Simulation summary

Task: estimate the r²SCAN + SOC result for MgFePd<sub>2</sub> [P4/mmm, no. 123].
Answer: magnetic anisotropy constant -0.77 MJ/m³ and magnetic anisotropy energy -0.28 meV per magnetic atom

Task: estimate the r²SCAN + SOC result for CaCu5-type lanthanum pentanickel.
Answer: magnetic anisotropy constant 0.021 MJ/m³ and magnetic anisotropy energy 0.0022 meV per magnetic atom

Q: What does r²SCAN + SOC give for Hf2TiIn3 [Cmmm]?
A: The magnetic anisotropy constant is 0.32 MJ/m³ and the magnetic anisotropy energy is 0.25 meV per magnetic atom.

Task: estimate the r²SCAN + SOC result for ZrVSn [I4/mmm, no. 139].
Answer: magnetic anisotropy constant 0.094 MJ/m³ and magnetic anisotropy energy 0.036 meV per magnetic atom